Computed values

ZrTiSr2O6 (P4/mmm), external pressure of 6 GPa; PET-OMAD-S (machine-learned potential); volume 12.5 Å³ per atom
NbScSr2O6 (P4/mmm); GGA-PBEsol; formation energy -3.16 eV per atom